DFT-r2SCAN run on Cs₃La₃S₅Te (space group Cm, #8) finished: crystal density = 4.404 g cm⁻³, mean NN distance = 3.096 Å, unit-cell parameter a = 7.601 Å, cell length b = 13.15 Å, lattice parameter c = 8.710 Å, β (conventional cell) = 107.1 °